Calculated properties

a missing Si atom close to the Si3N4/Si(001) heterointerface (in the silicon, 3.8 Å away from interface 1) was studied in HSE06 (remark: one site in one model; a metastable level; the defect moves or rebonds away from this site; includes a wider rearrangement of the stack; this method missed its lab check), where its defect level (+1/0) above EV of silicon equals 0.12 eV.
Within HSE06 on r2SCAN+rVV10 geometries, layered hexagonal Ga0.75Sc0.25N doped with 8.33 cat% In, held flat (0 GPa, Ga32Sc12In4N48 quasirandom supercell, single configuration) (remark: this method missed its lab check) is found to have a calculated bandgap (counting any defect levels) of 2.61 eV.